Calculated properties

[r²SCAN] W₂CuCS₂ (space group P3m1, No. 156), in the unit cell of Nb₂CuCS₂: mean distance to the nearest neighbour = 2.231 Å, mean distance from the W site to its first shell of neighbours = 2.290 Å
[r²SCAN] aluminium antimonide, ε_biax = +2% in the (111) plane, all other strains zero: mean distance to the nearest neighbour = 2.697 Å, shortest distance from Sb to its first shell of neighbours = 2.697 Å, longest distance from Sb to its first shell of neighbours = 2.719 Å